- TaNb9 (P4/mmm, tetragonal), +1% equibiaxial strain in (001): r2SCAN (remark: doubtful: the k-mesh, or the interpolation on it, may be too coarse) density of states within about 0.2 eV of the Fermi energy 1.539 states/eV per atom
- Ta2PtSi2 (Immm, orthorhombic): HSE06 density of states within about 0.2 eV of the Fermi energy 0.232 states/eV per atom
- WSeTe (P3m1, trigonal): rev-vdW-DF2 density of states within about 0.2 eV of the Fermi energy 0.361 states/eV per atom
- KReF6 (Fm-3m, cubic): r2SCAN (remark: doubtful: the average over energy may be far from the value at the Fermi level itself, and can even change the other way) density of states within about 0.2 eV of the Fermi energy 1.024 states/eV per atom